Calculated properties

Formula  Symmetry  System  Functional  Remark  Result
MoSi2  I4/mmm, No. 139  Ir diffusion by exchange with a vacancy, on Mo's site, paired with a vacancy of Mo  PBEsol on r2SCAN geometries  not checked against measurements; an upper bound; activation energies built on it missed their lab check  migration barrier (within the (001) plane) 6.15 eV; upper bound on the migration barrier (in all three dimensions) 9.35 eV; top of the highest hop in which the guest moves (above the lowest guest-vacancy pair) 4.44 eV
single W atom adsorbed on the (110) surface (Si/W termination) of C11b-structured WSi2  -  ideal cut  r2SCAN  this method missed its lab check on pure metals' adatoms; its lowest form is W on Si's site plus Si adatom; uses lower magnetic states in which it wasn't relaxed; this ideal face wouldn't be stable in equilibrium  migration barrier (along [-110]) 2.32 eV; migration barrier counted from the lowest metastable state on its path (along [-110]) 0.40 eV; migration barrier (across [-110]) 2.23 eV; migration barrier counted from the lowest metastable state on its path (across [-110]) 0.31 eV
MoN  Pnma, No. 62  Bi diffusion by exchange with a vacancy, on Mo's site, paired with a vacancy of Mo, axes b < c < a  RPBE on r2SCAN geometries  not checked against measurements; the perfect host can distort, which makes this less sure; a structure wasn't relaxed in its final electronic state; activation energies built on it missed their lab check  migration barrier (along [010]) 3.07 eV; upper bound on the migration barrier (in all three dimensions) 3.57 eV; top of the highest hop in which the guest moves (above the lowest guest-vacancy pair) 0.41 eV
V2N  P-31m, No. 162  Rh diffusion by exchange with a vacancy, on V's site, paired with a vacancy of V  optB86b-vdW on r2SCAN geometries  not checked against measurements; activation energies built on it missed their lab check  migration barrier (within the (001) plane) 2.69 eV; upper bound on the migration barrier (in all three dimensions) 2.81 eV; top of the highest hop in which the guest moves (above the lowest guest-vacancy pair) 1.89 eV
NiSi  Pnma, No. 62  Ca diffusion by exchange with a vacancy, on Si's site, paired with a vacancy of Si, axes b < a < c  optB86b-vdW on r2SCAN geometries  not checked against measurements; an upper bound; activation energies built on it missed their lab check  migration barrier (along [010]) 1.42 eV; upper bound on the migration barrier (in all three dimensions) 1.69 eV; top of the highest hop in which the guest moves (above the lowest guest-vacancy pair) 1.31 eV
TiAlN2  I4_1/amd, No. 141  vacancy-assisted diffusion of substitutional Bi on N sites, an ordered alloy  optB86b-vdW on r2SCAN geometries  not checked against measurements; activation energies built on it missed their lab check  migration barrier (within the (001) plane) 3.44 eV; upper bound on the migration barrier (in all three dimensions) 3.50 eV; top of the highest hop in which the guest moves (above the lowest guest-vacancy pair) 2.51 eV
WC  P-6m2, No. 187  Cd diffusion by exchange with a vacancy, on W's site, paired with a vacancy of W  RPBE on r2SCAN geometries  not checked against measurements; activation energies built on it missed their lab check  migration barrier (within the (001) plane) 4.20 eV; upper bound on the migration barrier (in all three dimensions) 4.22 eV; top of the highest hop in which the guest moves (above the lowest guest-vacancy pair) 2.01 eV
TiAl3  I4/mmm  Ru migration by the vacancy mechanism, starting from Ru on Al's site and a vacancy of Al, whose lowest pair has Ru moved to Ti's site  PBEsol on r2SCAN geometries  not checked against measurements; an upper bound; activation energies built on it missed their lab check  migration barrier (within the (001) plane) 1.51 eV; upper bound on the migration barrier (in all three dimensions) 2.12 eV; top of the highest hop in which the guest moves (above the lowest guest-vacancy pair) 1.44 eV
MoC  P-6m2, No. 187  Si diffusion by exchange with a vacancy, on Mo's site, paired with a vacancy of Mo  PBEsol on r2SCAN geometries  not checked against measurements; activation energies built on it missed their lab check  migration barrier (within the (001) plane) 2.89 eV; upper bound on the migration barrier (in all three dimensions) 3.38 eV; top of the highest hop in which the guest moves (above the lowest guest-vacancy pair) 0.43 eV
TiSi  Pnma, No. 62  Au diffusion by exchange with a vacancy, on Si's site, paired with a vacancy of Si, axes b < c < a  optB86b-vdW on r2SCAN geometries  not checked against measurements; activation energies built on it missed their lab check  migration barrier (along [100]) 2.92 eV; upper bound on the migration barrier (in all three dimensions) 3.06 eV; top of the highest hop in which the guest moves (above the lowest guest-vacancy pair) 2.47 eV
NbN  P-6m2  Sc migration by the vacancy mechanism, on Nb's site, paired with a vacancy of Nb  RPBE on r2SCAN geometries  not checked against measurements; activation energies built on it missed their lab check  migration barrier (within the (001) plane) 2.95 eV; upper bound on the migration barrier (in all three dimensions) 3.30 eV; top of the highest hop in which the guest moves (above the lowest guest-vacancy pair) 1.71 eV
ZrB2  P6/mmm  Pt migration by the interstitial mechanism  RPBE on r2SCAN geometries  not checked against measurements; a lower path may be missing  migration barrier (within the (001) plane) 4.21 eV; upper bound on the migration barrier (in all three dimensions) 4.25 eV; migration barrier as a true interstitial, never resting on a host atom's site 0.31 eV
Mo2C  Pbcn, No. 60  Ga diffusion by exchange with a vacancy, on Mo's site, paired with a vacancy of Mo, axes a < c < b  PBEsol on r2SCAN geometries  not checked against measurements; activation energies built on it missed their lab check  migration barrier (within the (010) plane) 2.96 eV; upper bound on the migration barrier (in all three dimensions) 3.04 eV; top of the highest hop in which the guest moves (above the lowest guest-vacancy pair) 0.70 eV
IrSi  Pnma, No. 62  diffusion of interstitial Pd, axes b < a < c  RPBE on r2SCAN geometries  not checked against measurements  migration barrier (along [010]) 1.51 eV; migration barrier (in all three dimensions) 2.14 eV; solution energy at the highest saddle (against bulk Pd) 3.11 eV; energy of the true interstitial above the lowest form, where it takes a host atom's site 0.61 eV; migration barrier as a true interstitial, never resting on a host atom's site 1.22 eV
diffusion of the interstitial C in bulk IrAl  -  -  r2SCAN  this method missed its lab check  migration barrier 0.23 eV
cubic BAs  F-43m  Ru migration by the interstitial mechanism, path: the lowest for long-range travel, charge 0  r2SCAN  not checked against measurements  migration barrier 2.07 eV; migration volume (positive if pressure raises the barrier) 6.0 Å³; slope of the migration barrier with tensile biaxial strain in the (001) plane (minimum over orientations) -116 meV/%; slope of the migration barrier with tensile biaxial strain in the (001) plane (maximum over orientations) -17 meV/%; slope of the migration barrier with tensile strain under uniaxial stress along [110] (minimum over orientations) -110 meV/%; slope of the migration barrier with tensile strain under uniaxial stress along [110] (maximum over orientations) 13 meV/%
Ti5Si3  P6_3/mcm, No. 193  Ir diffusion by exchange with a vacancy, on Ti's site, paired with a vacancy of Ti  optB86b-vdW on r2SCAN geometries  not checked against measurements; activation energies built on it missed their lab check  migration barrier (along [001]) 2.97 eV; upper bound on the migration barrier (in all three dimensions) 3.32 eV; top of the highest hop in which the guest moves (above the lowest guest-vacancy pair) 2.52 eV
Nb2N  P-31m  W migration by the interstitial mechanism  RPBE on r2SCAN geometries  not checked against measurements; a lower path may be missing  migration barrier (within the (001) plane) 2.10 eV; upper bound on the migration barrier (in all three dimensions) 2.25 eV
Ru2Al3  I4/mmm, No. 139  Y diffusion by exchange with a vacancy, on Ru's site, paired with a vacancy of Ru  PBEsol on r2SCAN geometries  not checked against measurements; an upper bound; activation energies built on it missed their lab check  migration barrier (within the (001) plane) 3.46 eV; upper bound on the migration barrier (in all three dimensions) 7.09 eV; top of the highest hop in which the guest moves (above the lowest guest-vacancy pair) 3.46 eV
α-BeO  -  diffusion of interstitial Ge, path: the lowest for long-range travel within one plane, charge 0  PBEsol  not checked against measurements  migration barrier 0.81 eV
Pd2Si  P-62m  Fe migration by the interstitial mechanism  PBEsol on r2SCAN geometries  not checked against measurements; the whole cell distorts, so it may depend on the cell's size  migration barrier (in all three dimensions) 2.31 eV; solution energy at the highest saddle (against bulk Fe) 3.44 eV
rock-salt TaC  -  vacancy-assisted diffusion of substitutional Cu on Ta sites, path: the lowest for long-range travel  PBEsol  not checked against measurements  migration barrier 4.22 eV
cubic Sc2O3  Ia-3, No. 206  vacancy-assisted diffusion of substitutional Ga on Sc sites, path: the lowest for long-range travel, charge -3  r2SCAN  not checked against measurements  migration barrier 2.24 eV
TiSi2  Fddd, No. 70  Be diffusion by exchange with a vacancy, on Si's site, paired with a vacancy of Si, axes a < b < c  optB86b-vdW on r2SCAN geometries  not checked against measurements; activation energies built on it missed their lab check  migration barrier (in all three dimensions) 0.66 eV; top of the highest hop in which the guest moves (above the lowest guest-vacancy pair) 0.66 eV
NiSi2  Fm-3m, No. 225  diffusion of interstitial Cd  PBEsol on r2SCAN geometries  not checked against measurements  migration barrier (in all three dimensions) 1.75 eV; solution energy at the highest saddle (against bulk Cd) 6.24 eV
ZrSi2  Cmcm, No. 63  Pd diffusion by exchange with a vacancy, on Zr's site, paired with a vacancy of Zr, axes c < a < b  optB86b-vdW on r2SCAN geometries  not checked against measurements; activation energies built on it missed their lab check  migration barrier (along [100]) 3.41 eV; upper bound on the migration barrier (within the (010) plane) 3.71 eV; top of the highest hop in which the guest moves (above the lowest guest-vacancy pair) 3.41 eV
TiB2  P6/mmm, No. 191  Y diffusion by exchange with a vacancy, on Ti's site, paired with a vacancy of Ti  optB86b-vdW on r2SCAN geometries  not checked against measurements; activation energies built on it missed their lab check  migration barrier (within the (001) plane) 5.75 eV; upper bound on the migration barrier (in all three dimensions) 10.62 eV; top of the highest hop in which the guest moves (above the lowest guest-vacancy pair) 4.52 eV
Ta  Im-3m, No. 229  K diffusion by exchange with a vacancy, on Ta's site, paired with a vacancy of Ta  RPBE on r2SCAN geometries  not checked against measurements  migration barrier (in all three dimensions) 1.36 eV; top of the highest hop in which the guest moves (above the lowest guest-vacancy pair) 1.36 eV
diffusion of the N vacancy along the Σ5 (310)[001] symmetric tilt grain boundary in rock-salt ZrN  -  -  PBEsol  not checked against measurements  migration barrier (along [001]) 2.32 eV; migration barrier (along [1-30]) 2.61 eV; migration barrier in the easiest direction minus the bulk's -1.30 eV; migration barrier in the easiest direction minus the bulk's, plus the segregation energy -1.75 eV
migration of the complex of substitutional Co and a vacancy on Rh sites along the Σ3 (111) symmetric tilt grain boundary about [1-10] in CsCl-structured RhAl  -  -  RPBE  not checked against measurements; a path might leave an antisite behind; may depend on the cell's width  migration barrier (along [1-10]) 2.25 eV; migration barrier (along [11-2]) 2.25 eV; migration barrier in the easiest direction minus the bulk's -0.99 eV; migration barrier in the easiest direction minus the bulk's, plus the segregation energy -1.15 eV
TaN  P-62m  Cd migration by the vacancy mechanism, on Ta's site, paired with a vacancy of Ta  RPBE on r2SCAN geometries  not checked against measurements; activation energies built on it missed their lab check  migration barrier (within the (001) plane) 4.21 eV; upper bound on the migration barrier (in all three dimensions) 4.48 eV; top of the highest hop in which the guest moves (above the lowest guest-vacancy pair) 0.74 eV
Os  P63/mmc  Re migration by the vacancy mechanism, on Os's site, paired with a vacancy of Os  r2SCAN  not checked against measurements  migration barrier (within the (001) plane) 3.24 eV; upper bound on the migration barrier (in all three dimensions) 3.37 eV; top of the highest hop in which the guest moves (above the lowest guest-vacancy pair) 3.11 eV; solute-vacancy binding energy (positive if they attract) -0.02 eV